First-principles data

* ordered Mg0.5Cd0.5S (11-20) surface (space group R3m), film thickness 6.1 Å: r2SCAN surface energy 0.59 J m⁻²
* platinum telluride PtTe2 (space group P-3m1), (10-10) facet, film thickness 14.0 Å: PBE electronic density of states near the Fermi level (within about 0.2 eV) 0.391 states/eV per atom